- monoclinic ZrO2 [P21/c], Ir on Zr's site, in its lowest form at each charge: HSE (remark: not checked against measurements) relaxation volume (charge 0) -1.9 Å³
- near-interfacial V_O defect with one Cl atom added, a-Al₂O₃ on a-In₃GaZn₂O₈, distance from interface 1 into the amorphous In₃GaZn₂O₈: 0.4 Å: HSE (remark: one site in one model; a lower structure may be missing; not checked against measurements) passivation reaction energy (negative if exothermic) exchanging atoms with Cl2 molecules (Fermi level at mid-gap of amorphous In3GaZn2O8) -0.18 eV, passivation reaction energy (negative if exothermic) from HCl, releasing 1/2 H2 (Fermi level at mid-gap of amorphous In3GaZn2O8) 0.80 eV
- gaseous Rh(thd)(CO)2, name: dicarbonyl(2,2,6,6-tetramethyl-3,5-heptanedionato)rhodium: r2SCAN-D4//ωB97X-D3(BJ) (remark: not checked against measurements) vertical ionization energy 8.04 eV, adiabatic ionization energy 7.97 eV, adiabatic electron affinity 0.85 eV, anion vertical detachment energy 1.91 eV
- pyridine adsorbed on fluorinated rutile SnO2(110), with 4.7 terminal F and 4.7 bridging F per nm², molecular adsorbate, areal density 0.78 nm⁻²: r2SCAN+rVV10 (remark: not checked against measurements; depends on the slab's thickness) adsorption energy (negative if bound) -1.25 eV
- β-silicon nitride, P replacing Si, charge 0, spin 1/2, about C1 symmetry, nucleus: N with 1 P at 1.69 Å and 2 Si at 1.74 to 1.75 Å, 1.69 Å from the atom with the most spin: HSE (remark: this charge is never the stable one) net p spin on the atom (in its PAW sphere) 0.028 electrons
- the reaction Ti(NH2)Br2* → Ti(HBr)(NH)Br* on N/Ti-terminated TiN(100): harmonic transition-state theory on optB88-vdW//rev-vdW-DF2 (remark: the same calculation in rev-vdW-DF2 missed its lab check on barriers; probably too high; only an estimate, as no saddle converged) log10 of the forward rate constant in s⁻¹ (200 °C) -14.8, log10 of the forward rate constant in s⁻¹ (300 °C) -9.6, log10 of the forward rate constant in s⁻¹ (400 °C) -6.0, log10 of the backward rate constant in s⁻¹ (300 °C) 9.3
- Ti at the Σ13 (431)[-111] symmetric tilt grain boundary in bcc Mo, one solute atom per 1.01 nm²: RPBE (remark: the same calculation in r2SCAN missed its lab check) segregation energy from a substitutional site in bulk Mo (negative if bound) (most stable site) -0.05 eV
- MoSi2 [I4/mmm], Mg on Mo's site at the stacking fault on (110), with a shift of 1/4[1-11]: r²SCAN Bader charge of Mg (on the site nearest the fault plane) 1.63 e, distance from Mg to its nearest atom (on the site nearest the fault plane) 2.598 Å, Bader charge of Mg (far from the fault) 1.63 e, distance from Mg to its nearest atom (far from the fault) 2.659 Å, relaxation volume (far from the fault) 5.5 Å³
- NCO⁻ formation from gaseous BCl₂(NCO) by electron-induced ion-pair dissociation, leaving BCl₂⁺: ωB97M-V//ωB97X-D3(BJ) (remark: not checked against measurements) thermochemical threshold energy at 0 K 9.47 eV
- gas-phase dissociative electron attachment e⁻ + ZnMe(NEt2) → Zn(NEt2) + CH3⁻: B2GP-PLYP-D3(BJ)//ωB97X-D3(BJ) (remark: not checked against measurements) thermochemical threshold energy at 0 K 3.26 eV
- polar orthorhombic (Pca21) HfO₂ with Al on 6.25% of the cation sites and compensating vacancies on 1.56% of the O sites, (111) layer strained biaxially by +1%, random alloy modelled by a single Hf₃₀Al₂O₆₃ SQS, no domain walls, long axis as 1 and polarization direction as 3, fluorite taken as the nonpolar reference: DFT-LDA (remark: not checked against measurements) piezoelectric constant e33 -1.44 C/m², piezoelectric constant e31 -1.75 C/m², piezoelectric constant e32 -1.53 C/m², piezoelectric constant e15 -0.34 C/m², piezoelectric constant e24 0.84 C/m²
- TiO₂ in the rutile structure, (100) film strained 25% of the way to the lattice of RuO2, space group Pnn2, the ideal rutile cell's axes, single domain at 0 K and fixed strain: GGA-PBEsol (remark: the same calculation in r2SCAN+rVV10 missed its lab check; functionals disagree on whether it's polar; the cell is polar, so this may be a frozen ferroelectric's response; undoped rutile TiO2 comes out much too soft) mean static permittivity 354, static permittivity normal to the film 317, static permittivity along a 317, static permittivity along b 287, static permittivity along c 457
- an isolated pair of neutral Cr and Rh atoms, lowest electronic state found, relative to the separate atoms: scalar-relativistic MP2 (remark: not checked against measurements; less sure, as one determinant describes the pair poorly) interaction energy (1.6 Å apart) 1.363 eV, interaction energy (1.8 Å apart) -0.472 eV, interaction energy (2 Å apart) -0.529 eV
- clean (2 × 1) Si(001) surface, band of the bend of GeH bonded to three Si (2 modes per cell) at the reacting site after the step GeH4(g) → GeH3* + H* (at neighbouring atoms of two dimers in one row (bare Ge and bare Ge)), slab model with a cell area of 2.4 nm²: rev-vdW-DF2 (remark: not checked against measurements; the product may have lower forms) infrared intensity (per cell, field normal to the surface) 0.0 km/mol
- first intermediate in the aqueous cleavage of the Ge-Ge bond of Ge(GeH3)3-GeH3 (a cluster model of germanium) by water, 3 further explicit waters, in pure water, direct path with no adduct; at this point: with the bond broken and a new group on the center: B3LYP-D4/C-PCM Ge-Ge distance (bond to the leaving group) 4.177 Å, Ge-O distance (new bond) 1.871 Å, angle between the new bond and the bond to the leaving group 50 degrees
- polar orthorhombic (Pca21) ZrO₂ with Gd on 6.25% of the cation sites and Nb on 6.25% of the cation sites, 0 GPa, one Zr₂₈Gd₂Nb₂O₆₄ quasirandom supercell, spatially uniform +P to −P switching, tetragonal pathway: r2SCAN+rVV10 mean travel of the anions relative to the cations 0.571 Å, effective charge of an anion over its travel -1.98 e